Within r²SCAN, TaPd3Si5 (Imm2, No. 44) is found to have a ρ_calc of 7.123 g cm⁻³, an average nearest-neighbour interatomic distance of 2.489 Å, a unit-cell edge length a of 4.074 Å, a b of 13.07 Å, a c-axis lattice parameter of 5.607 Å and an average distance from the Pd site to its 8 nearest neighbors of 2.537 Å. Sr3RuFe2O9 (P4/mmm) was studied in HSE, where its calculated electronic band gap equals 0.00 eV. Within r²SCAN, AuAgO2 (R-3m, No. 166) is found to have a V/N of 15.2 A^3/atom. LiLu2NbO6 (P21/c, No. 14) was studied in DSH, where its calculated electronic band gap equals 6.55 eV.